DFT results

[r²SCAN] LaNi4Ru in Cmmm, No. 65: G = 57 GPa, Young's modulus E = 151 GPa
[r2SCAN+rVV10] Mg3Se2S in Cc: G = 18 GPa, Young's modulus E = 49 GPa
[r2SCAN+rVV10] NaIn2SbN4 in Pmn2_1, No. 31: G = 46 GPa, Young's modulus E = 121 GPa
[r²SCAN] Hf4MoC5 in C2/m, No. 12: G = 200 GPa, Young's modulus E = 479 GPa
[r2SCAN+rVV10] Sc2Mg2Ag in I4/mmm, No. 139: G = 32 GPa, Young's modulus E = 81 GPa
[GGA-PBEsol] Hf17Ge18 in P2_1, No. 4: G = 68 GPa, Young's modulus E = 173 GPa
[r2SCAN+rVV10] K2Ba3Ag18 in R-3m, No. 166: G = 15 GPa, Young's modulus E = 39 GPa
[r²SCAN] MnAl12 in Im-3, No. 204: G = 66 GPa, Young's modulus E = 156 GPa
[r²SCAN] RbNa2Al4Ti6N13 in P-3m1, No. 164: G = 97 GPa, Young's modulus E = 245 GPa
[r²SCAN] Ce2Rh2O7 in Fd-3m, No. 227: G = 88 GPa, Young's modulus E = 232 GPa
[r2SCAN+rVV10] LiScU2O4Cl8 in C2/m: G = 14 GPa, Young's modulus E = 35 GPa
[r2SCAN+rVV10] Na2Ti4O9 (sodium tetratitanate) in P2_1/m, No. 11: G = 35 GPa, Young's modulus E = 93 GPa
[r²SCAN] HfTaFeCoAs2 in Pmn21: G = 100 GPa, Young's modulus E = 255 GPa
[r²SCAN] Cs2NaGdH2F4 in P-3m1, No. 164: G = 17 GPa, Young's modulus E = 43 GPa
[r²SCAN] ThCoGe2 in Cmcm, No. 63: G = 62 GPa, Young's modulus E = 160 GPa
[r²SCAN] AgPd7O12 in P2/m, No. 10: G = 52 GPa, Young's modulus E = 143 GPa
[r²SCAN] ordered In0.5Al0.5As in P-4m2, No. 115: G = 36 GPa, Young's modulus E = 91 GPa
[r2SCAN+rVV10] orthorhombic palladium diselenide in Pbca, No. 61: G = 22 GPa, Young's modulus E = 57 GPa
[r²SCAN] LaIrSe3 in Pnma, No. 62: G = 42 GPa, Young's modulus E = 108 GPa
[r2SCAN+rVV10] Hf2CuGe3Te in P4/nmm, No. 129: G = 52 GPa, Young's modulus E = 123 GPa
[r²SCAN] NiPt2Si6 in P-3m1, No. 164: G = 29 GPa, Young's modulus E = 81 GPa
[r2SCAN+rVV10] Ga6Te5Se in P-1, No. 2: G = 15 GPa, Young's modulus E = 37 GPa
[r2SCAN+rVV10] Co4Ga3Sn in Im-3m, No. 229: G = 83 GPa, Young's modulus E = 216 GPa
[r²SCAN] CuBe2AlS4 in I-4, No. 82: G = 52 GPa, Young's modulus E = 132 GPa
[r²SCAN] PbHg6Al8Te20 in I-4: G = 16 GPa, Young's modulus E = 41 GPa
[r²SCAN] CaGd2Al4SiO12 in I4_1/acd, No. 142: G = 106 GPa, Young's modulus E = 265 GPa
[GGA-PBEsol] LiMg26Se26I in F-43m: G = 14 GPa, Young's modulus E = 39 GPa
[r²SCAN] Ta2CoRu in Fm-3m, No. 225: G = 71 GPa, Young's modulus E = 193 GPa
[r²SCAN] CsScO2 in P6_3/mmc, No. 194: G = 54 GPa, Young's modulus E = 138 GPa
[r2SCAN+U] perovskite yttrium orthoferrite: G = 91 GPa, Young's modulus E = 236 GPa
[r2SCAN+rVV10] GeAs4Te7 in P-3m1, No. 164: G = 26 GPa, Young's modulus E = 64 GPa
[r²SCAN] Tm2Ni3Si5 in Ibam: G = 81 GPa, Young's modulus E = 206 GPa